Simulation summary

Crystal  System  Theory  Remark  High-frequency dielectric constant perpendicular to the c axis  Extraordinary component of the high-frequency dielectric tensor, E ∥ c
wurtzite AlN with Nd on 16.7% of the cation sites  stress-free, one quasi-random Al40Nd8N48 cell  DFT-PBEsol  the same calculation in r2SCAN+rVV10 missed its lab check  5.50  5.62
w-Al₀.₇₅Sc₀.₂₅N with Ca at 6.25% of the metal sites and charge-balancing vacancies at 2.08% of the N sites  stress-free, one quasi-random Al33Sc12Ca3N47 cell  DFT-PBEsol  the same calculation in r2SCAN+rVV10 missed its lab check  5.37  5.68
Li and B co-doped wurtzite ZnO (25% and 25% of cation sites, respectively)  stress-free, one quasi-random Zn24Li12B12O48 cell  r2SCAN+rVV10  this method missed its lab check  3.37  3.41
wurtzite AlN with Be on 12.5% of the cation sites and Si on 12.5% of the cation sites  stress-free, one quasi-random Al36Be6Si6N48 cell  DFT-r2SCAN  the same calculation in r2SCAN+rVV10 missed its lab check  4.25  4.46
In and Y co-doped wurtzite AlN (8.33% and 8.33% of cation sites, respectively)  stress-free, one quasi-random Al40In4Y4N48 cell  DFT (LDA)  the same calculation in r2SCAN+rVV10 missed its lab check  4.99  5.17
Ca and Ti co-doped wurtzite AlN (8.33% and 8.33% of cation sites, respectively)  (0001) film at -3% biaxial strain, one quasi-random Al40Ca4Ti4N48 cell  DFT (LDA)  the same calculation in r2SCAN+rVV10 missed its lab check  5.05  5.40
B-substituted wurtzite Ga₀.₇₅Sc₀.₂₅N (16.7% cation-site substitution)  stress-free, one quasi-random Ga28Sc12B8N48 cell  DFT-r2SCAN  the same calculation in r2SCAN+rVV10 missed its lab check  5.84  5.98
Ga and Gd co-doped wurtzite AlN (12.5% and 12.5% of cation sites, respectively)  stress-free, one quasi-random Al36Ga6Gd6N48 cell  r2SCAN+rVV10  this method missed its lab check  4.86  4.98
Ga and Gd co-doped wurtzite AlN (8.33% and 8.33% of cation sites, respectively)  stress-free, one quasi-random Al40Ga4Gd4N48 cell  DFT-HSE06  the same calculation in r2SCAN+rVV10 missed its lab check  4.51  4.63
Y-substituted wurtzite Al₀.₇₅Sc₀.₂₅N (8.33% cation-site substitution)  (0001) film at +3% biaxial strain, one quasi-random Al32Sc12Y4N48 cell  DFT (LDA)  the same calculation in r2SCAN+rVV10 missed its lab check  5.51  5.85
Mg and Sn co-doped wurtzite AlN (16.7% and 16.7% of cation sites, respectively)  stress-free, one quasi-random Al32Mg8Sn8N48 cell  r2SCAN+rVV10  this method missed its lab check  4.71  4.94
wurtzite Al0.75Sc0.25N with Zn on 4.17% of the cation sites and O on 4.17% of the anion sites  stress-free, one quasi-random Al34Sc12Zn2N46O2 cell  r2SCAN+rVV10  this method missed its lab check  4.79  4.99
wurtzite AlN with Be on 4.17% of the cation sites and Sn on 4.17% of the cation sites  stress-free, one quasi-random Al44Be2Sn2N48 cell  DFT-HSE06  the same calculation in r2SCAN+rVV10 missed its lab check  4.24  4.43
Li and Si co-doped wurtzite AlN (2.08% and 4.17% of cation sites, respectively)  stress-free, one quasi-random Al45Si2LiN48 cell  DFT-PBEsol  the same calculation in r2SCAN+rVV10 missed its lab check  4.56  4.79
wurtzite Al₀.₆₇Sc₀.₃₃N alloyed with Zn at 4.17% of the metal sites and O at 4.17% of the non-metal sites  stress-free, one quasi-random Al30Sc16Zn2N46O2 cell  DFT (LDA)  the same calculation in r2SCAN+rVV10 missed its lab check  5.37  5.72
wurtzite AlN with Zn on 16.7% of the cation sites and Hf on 16.7% of the cation sites  (0001) film at -3% biaxial strain, one quasi-random Al32Zn8Hf8N48 cell  DFT-r2SCAN  the same calculation in r2SCAN+rVV10 missed its lab check  5.04  5.28